Computed values

Pd₂Ag₇(101̄0) slab (space group P3̄1m), d_slab = 8.5 Å; HSE06; electron work function: 4.06 eV
AgCu₄F₈ (space group C2/m), neutral point defect V_{F} (site 1 of 3), vs. pure elements, 26 atoms/cell; LDA (remark: doubtful: it includes the strain energy of another functional's geometry); formation energy E_f: 3.40 eV